DFT results

The reaction SiH2CH3* + H* → SiH2* + CH4(g) (elimination from an adsorbed fragment; the group's CH3 leaves with the other site's H) at the two atoms of one dimer (Si-SiH2CH3 and Si-H) on otherwise H-passivated Si(001)-2×1 surface (2.36 nm² cell) was studied in ωB97M-V//r2SCAN+rVV10 (remark: not checked against measurements; may be too high, as the path was followed without spin; the path's product lies well above the lowest), where its reverse barrier from the adsorbed products equals 0.71 eV.
Within r2SCAN, an In atom (with a share of the trapped electrons; neighbours O at 2.13, 2.24 and 2.24 Å; nearest metal In at 2.82 Å; 2.6 Å from the defect) at interstitial H (charge -1; as a hydroxyl; nearest metals Ga at 2.4 Å, Ga at 2.5 Å, In at 2.6 Å, Ga at 2.7 Å and In at 2.9 Å) in a-InGaZnO (In:Ga:Zn = 1:4:1) (remark: a learned potential made the glass; metals trap two of the electrons, and in HSE06 such forms are almost never as stable as charge +1; includes a lasting rearrangement of the glass) is found to have a number of s electrons gained within the atom's sphere on introducing the defect of 0.22.
Rh at the Si position (Rh_Si) in zinc blende SiC (in its lowest form at each charge) was studied in r2SCAN (remark: not checked against measurements), where its relaxation volume at charge +1, Fermi level at the top of the valence band equals 4.5 Å3, its relaxation volume (charge state +1, electron reservoir at the CBM) equals 4.0 Å3, its linear strain dependence of the formation energy under in-plane biaxial tension on (001), defect charge +1, Fermi level pinned at the valence band edge equals -85 meV/% and its formation energy strain slope, uniaxial tension ∥ [110], q = +1, E_F − E_VBM = 0 equals -45 meV/%.
the gas-phase dissociation Ru(allyl)(CO)2⁺ → Ru(allyl)(CO) + CO⁺ was studied in ωB97M-V//ωB97X-D3(BJ) (remark: not checked against measurements), where its energy change on dissociation at 0 K equals 8.89 eV.
HF adsorbed on bare TiN(100) (coverage 0.86 per nm², reacted: split into F (on Ti) and H (on Ti), 1 F-H bond opened) was studied in RPBE (remark: the same calculation in r2SCAN+rVV10 missed its lab check), where its reactive adsorption energy from the gas (negative if exothermic) equals -1.05 eV.
Within scalar-relativistic CCSD(T), the rubidium–mercury neutral-atom pair in isolation (lowest electronic state found, relative to the separate atoms) (remark: not checked against measurements) is found to have a two-body interaction energy at 1.8 Å separation of 13.36 eV, a two-body interaction energy at 2 Å separation of 7.426 eV, a two-body interaction energy at 2.2 Å separation of 4.232 eV, a two-body interaction energy at 2.4 Å separation of 2.396 eV, a two-body interaction energy at 2.6 Å separation of 1.336 eV and a two-body interaction energy at 2.8 Å separation of 0.721 eV.
Within HSE06 on r2SCAN+rVV10 geometries, polar orthorhombic (Pca21) ZrO2 with Be on 6.25% of the cation sites and compensating vacancies on 3.12% of the O sites (stress-free, one quasi-random Zr30Be2O62 cell, lowest unconstrained path found for polarization reversal in 32 formula units) (remark: not checked against measurements) is found to have an activation barrier for ferroelectric switching of 46.1 meV per formula unit.
Within r2SCAN + T-matrix and Boltzmann transport, Zr at the Ga position (Zr_Ga) in wurtzite GaN in P6_3mc, #186 (charge +1, no free-carrier scattering, 1e20 defects/cm³, averaged over directions) (remark: this method missed its lab check on dopants that give free carriers) is found to have a phonon thermal conductivity at 300 K with the defect's mass mismatch but unchanged force constants of 211 W m⁻¹ K⁻¹.
An interstitial Pt atom (Pt_i) in zinc blende InP (with the pure elements as reservoirs) was studied in HSE06 (remark: a lower state may be missing; a hybrid suits this metal reservoir poorly; not checked against measurements), where its E_form (E_F at midgap) equals 1.22 eV, its most stable charge state with the Fermi level at midgap equals 0.00 e, its formation energy (charge +1, Fermi level at VBM) equals 0.83 eV and its formation energy (charge 0, Fermi level at VBM) equals 1.22 eV.
indiffusion of atomic oxygen at the cobalt/silicon-terminated CoSi(100) surface (1.3 O atoms/nm², from its most stable site on the surface to that up to 2.15 Å deep) was studied in BEEF-vdW + harmonic transition-state theory on rescaled rev-vdW-DF2 geometries and vibrations (remark: not checked against measurements), where its base-10 logarithm of the rate constant in s⁻¹ at 200 °C equals -21.6, its base-10 logarithm of the rate constant in s⁻¹ at 300 °C equals -15.6 and its base-10 logarithm of the rate constant in s⁻¹ at 400 °C equals -11.4.
cyclo[CH2CH2CH2CH2CH2](ads) on Co(0001) was studied in RPBE//rev-vdW-DF2 (remark: the same calculation in rev-vdW-DF2 missed its lab check), where its energy of adsorption (negative = exothermic) equals 0.32 eV and its ΔE_f [CH4(g)/H2(g) reference] equals 4.43 eV.
Within LAK + defect scattering theory, off-center O on Si's site in Rh2Si in Pnma (remark: not checked against measurements) is found to have an isotropic average of the dilute-limit defect resistivity per at.% of 67.7 μΩ cm per at.%.
Within scalar-relativistic PBE0, the indium–thallium neutral-atom pair in isolation (lowest electronic state found, classical scattering by the repulsive part of the potential, by centre-of-mass energy) (remark: not checked against measurements) is found to have a diffusion cross-section Q⁽¹⁾ at E = 100 eV of 5.87 Å², a diffusion cross-section Q⁽¹⁾ at E = 300 eV of 3.88 Å², a diffusion cross-section Q⁽¹⁾ at E = 1000 eV of 2.23 Å² and a diffusion cross-section Q⁽¹⁾ at E = 3000 eV of 1.25 Å².
Within HSE06 + Boltzmann transport with a constant mean free path, Sn4Hf5 in P6_3/mcm, #193 (r2SCAN structure) (remark: the same calculation in r2SCAN missed its lab check; so anisotropic that a polycrystal's value can lie far from the mean) is found to have an ordinary R_H (B ∥ a, B → 0, 295 K) of 3.23 ×10⁻¹⁰ m³/C, a 295 K low-field ordinary Hall coefficient (B along c, electrons negative, holes positive) of 3.14 ×10⁻¹⁰ m³/C and a directional mean of the ordinary Hall coefficient for ω_cτ ≪ 1 at 295 K (R_H < 0 for electrons) of 3.20 ×10⁻¹⁰ m³/C.
Within scalar-relativistic PBE0, the potassium–germanium neutral-atom pair in isolation (lowest electronic state found, head-on collision, by centre-of-mass energy) (remark: not checked against measurements) is found to have a r_min at 1000 eV of 0.523 Å and a r_min at 3000 eV of 0.3512 Å.
Within r2SCAN + spin-orbit coupling, Al2BaSi2 in Pnma, #62 (r2SCAN structure, axes b < a < c) (remark: its Fermi surface is small, so slight doping could change this greatly) is found to have a ballistic conductance per unit area across the (111) plane of 0.0505 ×10¹⁵ S/m².